Computed values

Within MACE-MPA-0 (machine-learned potential), Hf3V3C2N4 (space group P3m1) is found to have a bulk modulus of 250 GPa. Within r2SCAN, Mn3HgTe4 (space group R3m) (remark: not the ground state) is found to have an electron effective mass m* of 0.06 m₀.